r²SCAN+SOC gives rhombohedral In3Se8Y3Zr [No. 166] (remark: The undoped crystal's own electrons and holes change the coefficient by 10 μV/K or more up to 10¹⁸ per cm³ at 300 K, up to 10¹⁹ at 600 K and up to 10¹⁹ at 900 K, and the second set's often at heavier doping and lower temperature too. Those values hang on the gap, and on giving electrons and holes the same relaxation time. r2SCAN usually makes a gap too narrow. HSE06 gives these bands a gap of 0.48 eV) an electrical conductivity per relaxation time σ/τ of the undoped material at room temperature of 0.031 ×10¹⁸ per Ω m s, an electrical conductivity per relaxation time σ/τ of the undoped material at 600 K of 0.58 ×10¹⁸ per Ω m s and an electrical conductivity per relaxation time σ/τ of the undoped material at 900 K of 1.9 ×10¹⁸ per Ω m s.